Simulation summary

Nb3Si2 (#127) | optB88-vdW (remark: doubtful: it includes the strain energy of another functional's geometry) | formation energy: -0.5 eV/atom